Computed values

When Pt(cod) adsorbed on Si-terminated PtSi(011) (axes b < a < c) (cod: 1,5-cyclooctadiene) is calculated with rev-vdW-DF2 (remark: this method missed its lab check), the formation energy (against Pt(s), CH4(g) and H2(g)) is 6.21 eV.

When the reaction PH3(g) → PH2* + H* (dissociative adsorption) at the two atoms of one dimer (bare Si and bare Si) on clean Si0.25Ge0.75(001)-2×1, strained to the lattice of Si (−3.0%) (2.36 nm² cell) is calculated with r2SCAN+rVV10 (remark: one random arrangement of the alloy), the P-Si distance at the transition state (a bond that the reaction forms) is 2.28 Å, the H-Si distance at the transition state (a bond that the reaction forms) is 2.03 Å, the P-H distance at the transition state (a bond that the reaction breaks) is 1.59 Å and the lower bound on the transition state's imaginary frequency is 913 cm-1.